First-principles data

When Si-site Nb in 3C-SiC (q = +1, without phonon-carrier scattering) is calculated with PBEsol (partly with r2SCAN force constants) + T-matrix and Boltzmann transport (remark: the same calculation in r2SCAN missed its lab check on dopants that give free carriers; the defect's scattering is probably a little low; may not be converged in the phonon mesh; from a small supercell, whose images affect the defect strongly), the lattice thermal conductivity at 300 K (1e17 defects/cm³) is 479 W/(m K), the lattice thermal conductivity at 300 K (1e18 defects/cm³) is 453 W/(m K), the lattice thermal conductivity at 300 K (1e19 defects/cm³) is 356 W/(m K) and the lattice thermal conductivity at 300 K (1e20 defects/cm³) is 192 W/(m K). We ran ωB97M-V/C-PCM//B3LYP-D4 on the aqueous cleavage of the Si-Si bond of SiH-Si at a corner of a ten-atom cage cut from silicon and capped with H, as on a (111) face (a cluster model of silicon) by water (associative reaction in pure water with 3 more waters included explicitly) (remark: this method missed its lab check; in ωB97M-V/SMD it lies below a neighboring minimum, so is no barrier from that side) and found that its Gibbs energy of the first transition state relative to the separated reactants (Si-O forms and 2 H transfers, 25 °C) is 127.5 kJ/mol and its Gibbs energy of the third transition state relative to the separated reactants (2 H transfers, 25 °C) is 139.4 kJ/mol. We ran PBEsol on HSE06 geometries on C on Si's site next to interstitial Cr in diamond cubic Si in Fd-3m (charge 0, spin 2, about Cs symmetry, nucleus: Si with 1 C at 1.91 Å and 3 Si at 2.37 to 2.42 Å, 3.8 Å from the atom with the most spin) (remark: the isotropic part lacks core polarization) and found that its isotropic ²⁹Si hyperfine coupling a is -10.9 MHz and its axial ²⁹Si hyperfine coupling b (A∥ = a + 2b) is -0.70 MHz. When a C interstitial in β-Ga₂O₃ (ground-state structure at each charge state q) is calculated with HSE06 (remark: not checked against measurements), the change in formation energy at a hydrostatic volume change of -1.5% (charge 0) is 228 meV, the change in formation energy at a hydrostatic volume change of +1.5% (charge 0) is -226 meV, the change in formation energy at -2% biaxial strain in the (001) plane (charge 0) is 392 meV, the change in formation energy at +2% biaxial strain in the (001) plane (charge 0) is -371 meV, the change in formation energy at -1% strain under uniaxial stress along [100] (charge 0) is 27 meV and the change in formation energy at +1% strain under uniaxial stress along [100] (charge 0) is -26 meV. We ran PBE0-D3(BJ) on the gas-phase reaction WPhCl5 → WCl5 + Ph (remark: not checked against measurements; spin-orbit coupling is treated only roughly) and found that its bond dissociation enthalpy at 298 K is 135.3 kJ/mol and its reaction entropy at 298 K and 1 bar is 180 J/(mol K). We ran r2SCAN+rVV10//rev-vdW-DF2 on SiF(CH₃)₂/W(110) (remark: the same calculation in rev-vdW-DF2 missed its lab check) and found that its formation energy (against CH4(g), SiH4(g), HF(g) and H2(g)) is -2.37 eV. When a Ge vacancy near the interface of SiO2 on Si0.75Ge0.25(001) strained to Si (2.1 Å into the Si0.75Ge0.25 from interface 1, at a site bonded to 1 Ge + 3 Si, Fermi level at the VBM of Si0.75Ge0.25, against Ge) is calculated with HISS (remark: one site in one model; a lower state of another sort isn't counted; not checked against measurements), the formation energy (charge -1) is 3.31 eV. We ran RPBE on 3-atom Au cluster on the unpassivated (001) surface of β-Mo₂N-type tetragonal W₂N (lowest-energy geometry found, no chemical reaction with the support) (remark: the same calculation in r2SCAN+rVV10 missed its lab check; the surface is metastable, as it has a lower form; the flat form isn't level) and found that its binding energy per atom against isolated adatoms (positive if bound) is -0.21 eV, its energy to detach one atom as an isolated adatom is 0.42 eV, its energy per atom relative to the bulk metal is -0.44 eV and its binding energy per atom against free atoms (positive if bound) is 2.90 eV.